DFT results

Q: What does rVV10 give for TiTe3 (P21/m)?
A: The atomic volume is 28.4 Å3/atom.